Calculated properties

formula; space group; system; theory; remark; net spin magnetic moment per cell [Bohr magnetons]; maximum site-projected spin moment [Bohr magnetons]
orthorhombic cesium copper zirconium selenide (CsCuZrSe3); Cmcm, #63; bromine substitutional on selenium (BrSe) (6-fold site), 1 of 18 replaced; DD-r2SCANH; -; 1; 0.386
tetragonal Al3NP2; P-4m2, #115; silicon substitutional on phosphorus (SiP) (site 3 of 3), 1 of 16 replaced; AK13; doubtful; 0.335; 0.088